Computed values

- Nb2Hf3N5 (R-3m, no. 166), +1% uniaxial strain along [1-100], other dimensions held: PBEsol calculated E_gap 0.0 eV